ScBaP2O8 (#164), Sb-on-P substitution, site fraction 1/6
functional: r²SCAN
ΔE_sub: 5.72 eV